Calculated properties

1. GaInZnO₄ (space group R3m), zinc-site iron (FeZn): DD-RSH-CAM (remark: this charge state isn't settled) d_min(Fe–O), q = +3 1.85 angstrom, Fe dopant offset from the lattice site at q = +3 0.15 angstrom, d_min(Fe–O), q = +1 1.91 angstrom, Fe dopant offset from the lattice site at q = +1 0.05 angstrom, d_min(Fe–O), q = 0 2.01 angstrom, Fe dopant offset from the lattice site at q = 0 0.09 angstrom
2. sapphire (Al₂O₃), iron at an interstitial site (Feᵢ): r²SCAN d_min(Fe–O), q = +4 1.86 angstrom, d_min(Fe–O), q = +3 1.89 angstrom, d_min(Fe–O), q = +2 1.95 angstrom, d_min(Fe–O), q = 0 2.11 angstrom, d_min(Fe–O), q = -2 2.12 angstrom
3. Si2ON2 (space group Cmc21), Fe on Si's site: HSE d_min(Fe–O), q = -2 1.87 angstrom, Fe dopant offset from the lattice site at q = -2 0.17 angstrom
4. m-HfO₂, iron at an interstitial site (Feᵢ): r²SCAN d_min(Fe–O), q = +4 1.80 angstrom, d_min(Fe–O), q = +3 1.82 angstrom, d_min(Fe–O), q = 0 1.97 angstrom, d_min(Fe–O), q = -1 1.93 angstrom, d_min(Fe–O), q = -2 1.92 angstrom